Calculated properties

Task: estimate the vdW-DF2 result for Mg2GdAg (I4/mmm) (at 4.5 GPa).
Answer: net magnetic moment μ 0.0 μB per atom

Q: What does r²SCAN give for Ga2Si2O7 (C2/m) (-3.6% [001] uniaxial strain)?
A: The cell length a is 6.290 Å, the lattice constant b is 8.231 Å, the c-axis lattice parameter is 4.500 Å, the D_calc is 4.521 g/cm³, the mean nearest-neighbour distance is 1.672 Å and the shortest Si–neighbor distance in the first coordination shell is 1.582 Å.

Q: What does r²SCAN give for HgZn5S5Se (P3m1)?
A: The calculated minimum direct band gap is 1.428 eV.

Q: What does GGA-PBEsol give for CoNi4Al5 (P3m1) (at 2 GPa)?
A: The relative volume variation is -1.365 %.